Within r²SCAN, Ta₇Nb₂ (P3̄m1) is found to have a tantalum 5d occupation number per atom of 4.0, a tantalum 5d band centre (filled states only, Fermi level at zero) of -1.69 eV, a niobium 4d occupation number per atom of 4.3 and a niobium 4d band centre (filled states only, Fermi level at zero) of -1.71 eV. Within r2SCAN+rVV10, Li₃Sr₂YbBiSb₂ (Amm2) is found to have an ytterbium 5d occupation number per atom of 1.7, an ytterbium 4f occupation number per atom of 13.9, an occupied Yb 4f band center relative to the valence band maximum of -0.08 eV, a bismuth 6s occupation number per atom of 1.7, an occupied Bi 6s band center relative to the valence band maximum of -11.18 eV and a bismuth 6p occupation number per atom of 4.6.